Q: What does optB88-vdW give for CuIr$_{2}$ (#139)?
A: The calculated band gap is 0.0 eV.

Q: What does PET-MAD-S 1.6 (machine-learned potential) give for HfZr3Ga4Sb4 (I4mm)?
A: The G$_{VRH}$ is 45.45 GPa, the Hill Young's modulus E$_{H}$ is 115.1 GPa, the C11 is 182.1 GPa, the C12 is -9.23 GPa, the C13 is 66.97 GPa and the C33 is 126.6 GPa.

Q: What does SevenNet-0 (machine-learned potential) give for Rb2K2SeSO6 (P3m1)?
A: The volume per atom is 21 Å³ per atom.

Q: What does DFT-PBEsol give for Mg$_{3}$Pb$_{3}$Se$_{5}$Te (#156)?
A: The m$_{e}$* is 0.73 m0.